Computed values

We ran r²SCAN on BST50 (BaSrTi₂O₆) [P4/mmm] and found that its formation enthalpy is -3.46 eV per atom.
We ran GGA-PBEsol on TiWNbCo9 [P4mm] (remark: doubtful: it includes the strain energy of another functional's geometry) and found that its formation enthalpy is -0.21 eV per atom.
When InGaTe₂ [R3m] is calculated with SevenNet-l3i5+D3(BJ) (machine-learned potential), the formation enthalpy is -0.27 eV per atom.
We ran LDA on PbHgS2 [P-4m2] and found that its formation enthalpy is -0.25 eV per atom.